1. La2InTe [Cmcm], (010) surface: r²SCAN γ_surf 0.43 J m-2
2. Sr2MnZn2As2O2 [I4/mmm], (1 0 7) facet: r²SCAN γ_surf 0.84 J m-2